[the Bethe-Salpeter equation (on r2SCAN's bands, from HSE06's gap)] ScAlO3 perovskite in Pnma, gap: HSE06: excitation energy of the lowest bright exciton (using the HSE06 band gap) = 5.91 eV